Calculated properties

AgCaLaTeO6 (F-43m) was studied in PBEsol, where its V/N equals 13.8 Å³ per atom.
tetragonal KYSn2O6 (P4/mmm, #123) was studied in WC, where its directionally averaged hole effective mass (harmonic mean) equals 1.769 mₑ.
Within PBE, orthorhombic Sn2GeSiO8 (Cmm2, #35) ((001)-plane biaxial strain: -1%) is found to have a unit-cell parameter a of 6.421 angstrom, a b lattice parameter of 6.437 angstrom, a unit cell dimension c of 6.105 angstrom, a ρ_calc of 6.135 g/cm³, a mean nearest-neighbour (NN) spacing of 1.885 angstrom and a shortest O–X distance (X in the first shell) of 1.815 angstrom.
orthorhombic TiSi (Cmmm, #65) ((001)-plane biaxial strain: -1.5%) was studied in LAK, where its DOS near EF (about ±0.2 eV) equals 0.514 states/eV per atom, its strain energy equals 4.112 meV per atom and its mean in-plane normal stress in the tension-positive convention equals -2.760 GPa.